DFT results

When Th3P4-type Th3As4 (temperature: 600, bands: hse06, carriers: holes, doping: 19) is calculated with AMSET without the carriers' screening of phonons (r2SCAN's bands fitted to HSE06's, with spin-orbit coupling), the AMSET hole drift mobility at T = 600 K is 45 cm²/Vs, the AMSET hole mobility along the second-best axis at 600 K is 45 cm²/Vs, the POP share of the total hole scattering rate at 600 K (pure crystal) is 94 %, the intrinsic hole–polar-phonon scattering rate at 600 K is 60.1 per ps, the hole drift mobility μ computed using AMSET at a carrier density of 10¹⁹ cm⁻³ and 600 K is 41 cm²/Vs and the σ (p = 10¹⁹ cm⁻³, 600 K, AMSET) is 67 S/cm.